At the GGA-PBEsol level, Al4As3Bi [No. 215] shows a calculated lowest direct band-gap energy E_dir of 0.296 eV.